Calculated properties

BaCo2In9 (space group P6/mmm) by r2SCAN meta-GGA => unscreened Drude plasma energy 2.82 eV, unscreened plasma energy (minimum over polarisation directions) 2.58 eV, lowest plasmon excitation energy 11.62 eV, negative of the ratio of the real to the imaginary part of the permittivity at 633 nm 0.06, opaque-surface solar absorptance α_sol 38 %, fraction of daylight transmitted by a 10-nm-thick film 16 %